First-principles data

formula & symmetry & theory & mean distance from Bi to its 12 nearest neighbours [Å] \\
\hline
Au3AgBi2In2 & Pmmm & DFT (PBEsol) & 3.141 \\
Au6AgBi5In4 & Fmmm & DFT (PBEsol) & 3.202 \\